{"formula": "amorphous SiO2 with 4.1 OH/nm²", "case": "band of the Si-C stretch of C bonded to two C and Si (mixed with the C-C stretch of CH bonded to two C; bend of CH bonded to two C; one mode per cell) at the reacting site after the step O-H* + SiPh(OMe)3 → O-SiPh(OMe)2* + MeOH, 1.5 nm² supercell", "xc": "rev-vdW-DF2", "remark": "one small patch, and a learned potential made the glass; the product may have lower forms", "mean length of the stretching bonds [Å]": 1.842}